According to r2SCAN+rVV10, S<sub>4</sub>SnTe (C2/m, monoclinic) has a V/N of 24.0 Å3/atom.
At the r²SCAN level, AgAlCaGa<sub>2</sub> (I-4m2, tetragonal) shows a V/N of 19.9 Å3/atom.
At the r²SCAN level, AgCdCuS<sub>4</sub>Si (I-4, tetragonal) shows a V/N of 20.6 Å3/atom.
At the r2SCAN+rVV10 level, Br<sub>6</sub>Cs<sub>2</sub>InLi (R-3m, rhombohedral) shows a V/N of 32.0 Å3/atom.
At the r2SCAN+U level, CrLi<sub>4</sub>O<sub>6</sub>Os (C2, monoclinic) shows a V/N of 8.8 Å3/atom.
At the r2SCAN+U level, F<sub>9</sub>FrTi<sub>3</sub> (C2/m, monoclinic) shows a V/N of 15.8 Å3/atom.
At the r²SCAN level, Ag<sub>2</sub>CaS<sub>4</sub>Sb (I-4m2, tetragonal) shows a V/N of 21.0 Å3/atom.
According to r²SCAN, Al<sub>8</sub>V<sub>5</sub> (Cm, monoclinic) has a V/N of 14.9 Å3/atom.
At the r²SCAN level, Ba<sub>3</sub>In<sub>3</sub>Sr<sub>2</sub> (Immm, orthorhombic) shows a V/N of 42.9 Å3/atom.
At the r2SCAN+rVV10 level, Ce<sub>2</sub>CrCs<sub>2</sub>Se<sub>6</sub> (C2/m, monoclinic) shows a V/N of 33.3 Å3/atom.
According to r²SCAN, CoMn<sub>3</sub>Nb<sub>2</sub> (R-3m, rhombohedral) has a V/N of 14.0 Å3/atom.
According to r2SCAN+rVV10, AtBr<sub>3</sub>Cs<sub>4</sub> (Cmmm, orthorhombic) has a V/N of 50.3 Å3/atom.